Calculated properties

We ran PBEsol on Hf2ZrN2 [R3m] and found that its volume is 14 Å³/atom. We ran PET-OMat-S (machine-learned potential) on In2BN2P [Imm2] and found that its volume is 15 Å³/atom.